Calculated properties

The band of the Hf-O stretch of OH bonded to Hf (mixed with the bend of OH bonded to Hf; 2 modes per cell) at the reacting site after the step Hf-O-H* + Zr(NMe2)4 → Hf-O-Zr(NMe2)3* + HNMe2 (earlier: HfCl4 binds at O-H and loses Cl as HCl, then H2O replaces the grafted group's Cl with OH, releasing HCl (three times)) on hydroxylated α-cristobalite SiO₂(101) (single silanols, 4.9 OH/nm²) (cell area 1.6 nm²) was studied in r2SCAN+rVV10 (remark: not checked against measurements; the product may have lower forms; less sure, as it couples to atoms that were held), where its absolute IR intensity A per cell (E-field perpendicular to the surface) equals 1.4 km/mol.
Within rev-vdW-DF2, AlF* and CH₃CH(CH₂)CH₃* formation from Al(CH₃CH(CH₂)CH₃)F* on the RuAl(110) surface terminated by aluminum and ruthenium is found to have an aluminum-carbon distance in the activated complex (bond being broken) of 2.40 Å, a ν‡ (magnitude of the imaginary frequency, fixed slab) of 80 cm-1, a total net Bader charge of the adsorbed species in the TS geometry of 0.64 e and a ZPE difference between transition state and initial state of -0.02 eV.
A Cl atom (in Cl4Si2; bonded to Si; one of 4 alike) of reacted Si2Cl6 (split into Cl4Si2 (on O) and 2 × Cl (on Ga)) on bare (010) face of beta-Ga₂O₃ (surface concentration Γ = 0.73 nm⁻²) was studied in r2SCAN on r2SCAN+rVV10 geometries (remark: the surface is metastable, as it has a lower form; other products may be lower), where its ground-state partial charge on Cl from Bader analysis equals -0.74 e, its Cl Bader charge (core-hole state, incl. hole charge) equals 0.03 e, its ΔN_Bader of the adsorbate (core-hole state minus ground state, overestimates charge transfer) equals 0.19 and its range (max − min) of Cl 2p3/2 shifts over like atoms in the initial-state approximation equals 0.65 eV.
Within PBEsol on r2SCAN geometries, Cd migration by the interstitial mechanism in MoSi2 in I4/mmm (remark: not checked against measurements; may not be converged with the cell's size; a lower, disordered structure isn't counted) is found to have a solution energy at the highest saddle point, relative to bulk Cd of 8.28 eV.
The Mo(Ba) defect in tetragonal BaO₃Ti in P4mm, No. 99 was studied in HSE06 (remark: the perfect host is probably unstable at 0 K; a further charge may be stable), where its maximum stable charge state, q_max equals 4 e and its lowest stable charge state equals 0.00 e.
the reaction Cu(acac)2(g) + 2/3 CH3CH(CH3)OH(g) → Cu(s) + 2 CH3C(CH3)O(g) + 2 CH2CO(g) + C2H2(g) + 2/3 H2O(g) (acac: acetylacetonate) was studied in ωB97M-V with measured sublimation enthalpies (remark: this method missed its lab check), where its reaction enthalpy at 298 K equals 4.28 eV.
gaseous GeH3(hmds) (name: (bis(trimethylsilyl)amino)germane) was studied in r2SCAN-D4//ωB97X-D3(BJ) (remark: not checked against measurements; the ion is at best metastable), where its adiabatic electron affinity EA_ad equals -0.29 eV and its vertical detachment energy (VDE) of the anion equals 1.75 eV.
An ordered monolayer of the phosphonic acid C12H27O3P (R-PO(OH)2 → RPO3H* + H*, R = dodecyl, H* on a surface anion) on bare rutile SnO₂(110) was studied in rev-vdW-DF2 (remark: not checked against measurements; sensitive to the slab's thickness; a small difference, which magnifies errors; at one density or more, not every molecule is bonded to the surface; at one density or more, a proton has passed between the heads, so the equation gives their average form), where its grafting energy per additional molecule between grafting densities of 3.11 and 4.66 nm⁻² (negative = favourable) equals -2.0 eV.
Within r2SCAN, cubic rocksalt (B1) Al₀.₇₅Sc₀.₂₅N with calcium and hafnium substituting 8.33% and 8.33% of the cations, respectively (fully relaxed Al₂₈Sc₁₂Hf₄Ca₄N₄₈ supercell, one special quasi-random structure) (remark: the same calculation in r2SCAN+rVV10 missed its lab check) is found to have an energy relative to the wurtzite-type (B4) structure of 144.0 meV per formula unit.
Within LAK on r2SCAN geometries, an O atom (bonded to 2 Ga and 2 Zn; to 2 Ga and 1 Zn without the defect; 2.77 Å from the defect) at an O vacancy holding one H (charge -1; as H on metal; the missing O was bonded to 2 Ga and 1 Zn; nearest metals Ga at 1.7 Å, Zn at 2.0 Å, Ga at 2.5 Å, Zn at 3.0 Å and Ga at 3.1 Å) in amorphous GaZnO_x (Ga/Zn = 2/1) (remark: such values missed their lab check; a learned potential made the glass; metals trap two of the electrons) is found to have a nuclear quadrupole coupling constant C_Q of ¹⁷O of 3.43 MHz.
Within PBEsol on HSE06 geometries, the P(N)-As(N) complex in GaN (charge +1, spin 1/2, about C1 symmetry, nucleus: As with 4 Ga at 2.29 to 2.35 Å, part of the defect and with the most spin) is found to have a ⁷⁵As nuclear quadrupole coupling constant of 140 MHz and a spin-up minus spin-down electron count in the atom's Voronoi cell of 0.258 electrons.
Within r2SCAN, Ag_Ta substitutional defect in amorphous TaB₂ (mean across local environments, one per site) (remark: not checked against measurements; a learned potential made the glass; only 2 sites gave a value; sites were chosen for an easy hop of the host's atom) is found to have a binding energy to a neighboring Ta vacancy (positive = attractive) of 0.26 eV.
TiO₂ (anatase, 16 f.u.) with Ti partially replaced by 1 Y and 1 Sb (most stable of the configurations tested, unstressed, C2 space group, axes in the ideal anatase setting with a ≤ b) was studied in LDA (remark: not checked against measurements; the cell is polar, so this may be a frozen ferroelectric's response; includes local shifts around the defects), where its ionic polarisation using formal charges equals 1.3 μC/cm².
Within ωB97M-V/C-PCM//B3LYP-D4, aqueous-phase rupture of the Al–N linkage in Al(OH)₂(H₂O)-NHAl(OH)₂(H₂O), a cluster mimicking AlN, by HF₂⁻ in the presence of NH₄⁺ (3 more waters included explicitly, 1 mol dm⁻³ etchant with its components already associated, metal first takes up the new ligand) (remark: this method missed its lab check; the metal has fewer neighbors than in many solids, so may react far more easily than its film; the metal may hold too few waters; ωB97M-V's barriers on metals are below measured ones; forms with a further bridge, which can be much lower, were left out) is found to have a Gibbs free energy barrier at 25 °C (largest rise from the reactants or any preceding minimum) of 38.0 kJ/mol and a log10 of the pseudo-first-order Eyring rate constant per bond in s⁻¹ at 25 °C and 1 mol/L preassociated etchant of 6.1.
The Ptᵢ defect in corundum (Al₂O₃) (defect charge -1, electron spin 1/2, point symmetry ~C1) was studied in PBEsol on HSE06 geometries (remark: this charge is never the stable one), where its net unpaired spin on all aluminum atoms combined equals 0.20 electrons, its net unpaired spin on all oxygen atoms combined equals 0.58 electrons and its net unpaired spin on all platinum atoms combined equals 0.22 electrons.
Within HISS, the Hᵢ-V(O) complex in ordered Hf₀.₅Zr₀.₅O₂ in Pc, No. 7 (O site, 1 Hf + 2 Zr neighbours at a mean 2.11 Å, net moment 0 μB at charge +1 and 1 μB at charge 0) (remark: one charge is never the lowest (negative U); such values missed their lab check) is found to have a Franck–Condon relaxation energy in charge state +1 after a vertical transition from charge state 0 of 1.05 eV, a Huang-Rhys parameter for charge state +1, from the relaxed geometry of charge state 0 of 23, an accepting-mode phonon energy ħΩ for charge state +1, along the +1/0 configuration coordinate of 39 meV, a Franck–Condon relaxation energy in charge state 0 after a vertical transition from charge state +1 of 0.89 eV, a Huang-Rhys parameter for charge state 0, from the relaxed geometry of charge state +1 of 21 and an accepting-mode phonon energy ħΩ for charge state 0, along the +1/0 configuration coordinate of 35 meV.